At the rev-vdW-DF2 level, CH₃CH(CH₃)CH₃ adspecies on the Al termination of NiAl(100) shows a r(C–C) within the adsorbate of 1.52 Å.